DFT results

1. (001)-oriented β-MoO4Zn surface, 7.3 Å thick layer: PBEsol surface formation energy 0.96 J m⁻²
2. CoIn6 (No. 123): r2SCAN (remark: doubtful: the k-mesh, or the interpolation on it, may be too coarse) unit cell dimension a 4.496 Å, cell parameter along the c axis 7.978 Å, average nearest-neighbor distance ⟨dNN⟩ 2.834 Å
3. NiGe (P4/nmm), (001) surface, 4.8 Å film: r2SCAN (remark: doubtful) density of electronic states g(E) within roughly 0.2 eV on either side of the Fermi level 0.267 states/eV per atom
4. (101)-oriented AlTi5Zn4 surface (No. 123), 8.3 Å thick layer: HISS (remark: doubtful: it includes the strain energy of another functional's geometry) surface formation energy 2.06 J m⁻²
5. As2SSe2 (No. 166), atomically thin sheet, 3 layers thick: TM ionization potential 5.12 eV
6. Al4Ga2P3Sb3 (No. 115), neutral P_Al center (site 1 of 2), 24 atoms/cell: PBEsol0 (remark: doubtful) total magnetic moment per cell 0.500 μB, largest on-site spin moment 0.068 μB
7. Cu2Se3SiTeZn (No. 8), neutral Cu_Te center, vs. pure elements, 32 atoms/cell: r2SCAN+D3(BJ)-ATM formation energy E_f 2.85 eV
8. B2Cu5Pd5 (No. 216): LDA density of electronic states g(E) within roughly 0.4 eV on either side of the Fermi level 0.317 states/eV per atom
9. (10-11)-oriented FePt4 surface (No. 166), 9.4 Å thick layer: PBEsol density of electronic states g(E) within roughly 0.2 eV on either side of the Fermi level 1.254 states/eV per atom, DOS spin polarization near EF 0.15 %, largest on-site spin moment 3.041 μB
10. (010)-oriented C2Ca2Ni surface (No. 164), 4.4 Å thick layer: r2SCAN vacuum work function 3.05 eV
11. Br2Ti (No. 8): rev-vdW-DF2 (remark: doubtful: it relaxed to a cell whose proportions differ from the given one's by over 8%) harmonic mean of the directional hole effective masses 0.918 m₀
12. (11-20)-oriented BiNaRbTl surface (No. 160), 7.9 Å thick layer: PBEsol conduction band minimum below the vacuum level 2.66 eV
13. Ti6PdBi (Pm-3): r2SCAN unit cell dimension a 5.162 Å
14. NbWTi2O8 (Cmm2), neutral Ti vacancy (site 2 of 2), 24-atom cell: PBEsol density of electronic states g(E) within roughly 0.4 eV on either side of the Fermi level 0.363 states/eV per atom
15. In3La9N2 (No. 164), Pb_In center (site 2 of 2), 1 in every 6 substituted: SevenNet-l3i5 (machine-learned potential) substitutional energy -0.24 eV
16. AgInZr2 (No. 139), neutral V_In center, vs. pure elements, 32 atoms/cell: PBEsol formation energy E_f 2.77 eV